| compound | space group | case | functional | remark | result |
|---|---|---|---|---|---|
| silicon dangling bond with three oxygen back bonds near the interface between SiO2 and Si(001) (model 2) | - | distance from interface 1 into the amorphous SiO2: 2.6 Å | TASK | one site in one model; shallow levels aren't counted | stable charge across the gap of Si 0.00 e |
| amorphous InGaZnO4 | - | O atom (bonded to 1 Ga and 2 Zn; 2.39 Å from the defect) at an O vacancy (charge 0; the missing O was bonded to 2 Ga and 2 Zn; nearest metals Ga at 1.4 Å, Zn at 1.6 Å, Zn at 2.3 Å, Ga at 2.4 Å and Zn at 3.5 Å) | LAK on r2SCAN geometries | such values missed their lab check; a learned potential made the glass; the sign means little, as η is near 1 | quadrupole coupling C_Q of ¹⁷O 3.85 MHz |
| AlH2(Me-amd) adsorbed on Al/Ni-terminated NiAl(110) | - | Me-amd: N,N'-dimethylacetamidinate | rev-vdW-DF2 | this method missed its lab check on binding energies | harmonic free energy of adsorption at 10 Pa (200 °C) -0.81 eV; harmonic free energy of adsorption at 10 Pa (300 °C) -0.54 eV; harmonic free energy of adsorption at 10 Pa (400 °C) -0.27 eV |
| hydroxylated α-Al2O3(0001), with 15.3 bridging OH per nm² | - | Hf atom (bonded to 4 F, and to 3 O of the surface) of intact adsorbed HfF4, coverage 0.73 per nm² | r2SCAN+rVV10 | - | shortest bond length Hf-F 1.91 Å; longest bond length Hf-F 1.98 Å; shortest bond length Hf-O (to the surface) 2.37 Å; longest bond length Hf-O (to the surface) 2.38 Å; height above the adsorbate-free surface's top heavy atom 1.9 Å |
| reaction 3/2 Mo(s) + MoOCl4(g) → 2 MoCl2(s) + 1/2 MoO2(s) | - | - | rev-vdW-DF2 | this method missed its lab check, putting depositions too far uphill | electronic reaction energy -2.94 eV; reaction free energy with each gas at 1 bar (200 °C) -1.76 eV; reaction free energy with each gas at 1 bar (300 °C) -1.53 eV; reaction free energy with each gas at 1 bar (400 °C) -1.30 eV |
| reaction 3/2 Al(CH3CH(CH2)CH3)3(g) + CoCp2(g) → CoAl(s) + 1/2 AlCp(g) + 3/2 CpH(g) + 3/2 CH3CH(CH3)CH3(g) + 3 CH3C(CH2)CH3(g) | - | - | RPBE//rev-vdW-DF2 | this method missed its lab check, putting depositions too far uphill | electronic reaction energy -1.23 eV; reaction free energy with each gas at 1 bar (200 °C) -4.29 eV; reaction free energy with each gas at 1 bar (300 °C) -4.89 eV; reaction free energy with each gas at 1 bar (400 °C) -5.47 eV |
| cubic yttrium oxide | Ia-3 | Er_Y, 24d Wyckoff site with 6 oxygen neighbors, average site–O distance 2.28 Å | HSE | this charge state isn't settled | distance from the Er atom to its nearest neighbour, O (charge +2) 2.21 Å; displacement of the Er atom from the lattice site (charge +2) 0.22 Å; distance from the Er atom to its nearest neighbour, O (charge 0) 2.26 Å; displacement of the Er atom from the lattice site (charge 0) 0.01 Å; distance from the Er atom to its nearest neighbour, O (charge -1) 2.25 Å; displacement of the Er atom from the lattice site (charge -1) 0.12 Å |
| Si(111), with one Cl on each top Si atom | - | C atom (in CH3; bonded to 3 H, and to Si of the surface) of reacted AlMe3 (split into C2H6AlCl (with Cl from the slab, with no bond to the surface) and CH3 (on Si)), coverage 0.87 per nm² | PBEsol ΔSCF on r2SCAN+rVV10 geometries | its lab check passed, but had no case like this; other products may be lower | core-level C 1s binding energy (from the vacuum level of the adsorbate-free surface, calibrated to one measured line) 289.16 eV |
| Mo(110)-(2×1)-O (θ = 1/2, 3-fold hollow sites) | - | C atom (in C2F3O2; bonded to 2 O and C) of reacted CF3COOH (split into C2F3O2 (on Mo) and H (on Mo)), at a coverage of 0.89/nm² | PBEsol ΔSCF on r2SCAN+rVV10 geometries | not checked against measurements; other products may be lower | core-level C 1s binding-energy shift (relative to C bonded to 2 O and C in gaseous CF3COOH, after adding the adsorbate-free surface's work function) -3.74 eV |
| amorphous In-Ga-Zn oxide (In:Ga:Zn = 4:2:3) | - | Zn atom (bonded to 5 O; 2.67 Å from the defect) at interstitial H (charge -1; as a hydroxyl; nearest metals Zn at 2.3 Å, Zn at 2.5 Å, Zn at 2.7 Å, In at 2.7 Å and In at 2.8 Å) | LAK on r2SCAN geometries | such values missed their lab check; a learned potential made the glass; it may ionize in a larger cell; metals trap two of the electrons, and in HSE06 such forms are almost never as stable as charge +1 | quadrupole coupling C_Q of ⁶⁷Zn 7.5 MHz |
| thermal ALD of IrAl on Al/Ir-terminated IrAl(110) from Ir(C2H4)2Cp, then AlI3, then H2 | - | doses: 10 Pa for 2 s then 100 Pa for 10 s then 100 Pa for 10 s, with 5 s purges | a mean-field microkinetic model on r2SCAN+rVV10//rev-vdW-DF2 (worse than guessing on published processes) | this model missed its lab check; the model has no sink for the precursor's carbon, so any that stays limits growth; no growth of IrAl, with solid C favoured; that may be false, as this functional puts deposition too far uphill; not yet steady | net Al growth per cycle (100 °C) 0.0087 atoms/nm²; net Ir growth per cycle (100 °C) 0.0087 atoms/nm² |
| solid Zr2(thd)2(OiPr)6 | - | molecular crystal, space group P-1, 1 formula unit per primitive cell, an ordered model of a disordered crystal | PBE0-D4//rev-vdW-DF2 | the same calculation in rev-vdW-DF2 missed its lab check on differences between like compounds; melting and decomposition are ignored; this method overstates metal-organics' vapor pressures, on average over tenfold; a very soft mode may overstate the entropy and pressure | log10 of the vapor pressure in Pa (25 °C) -4.4; log10 of the vapor pressure in Pa (150 °C) 3.6; log10 of the vapor pressure in Pa (200 °C) 5.6; log10 of the vapor pressure in Pa (250 °C) 7.2; sublimation temperature at a vapor pressure of 1 Torr 392 K |